According to harmonic transition-state theory on r²SCAN+rVV10//rev-vdW-DF2, the reaction Ir(MeCp)(cod)* + O* → Ir(cod)* + cyclo[C(CH3)(O)CHCHCHCH]* on Ir(111) precovered with 7.4 O per nm² (1.61 nm² cell, cod: 1,5-cyclooctadiene) (remark: the same calculation in rev-vdW-DF2 missed its lab check on clean surfaces' barriers; includes a transfer of charge that depends on the cell, and is probably overstated; the barrier may be too high, as the path starts above the reactants' lowest state; the path may rise further; only an estimate, as no saddle converged; may be too fast, as any rise to the separated fragments isn't counted) has a log10(kf/s⁻¹) at 200 °C, per site at unit coverages of -16.4, a log10(kf/s⁻¹) at 300 °C, per site at unit coverages of -11.3 and a log10(kf/s⁻¹) at 400 °C, per site at unit coverages of -7.6.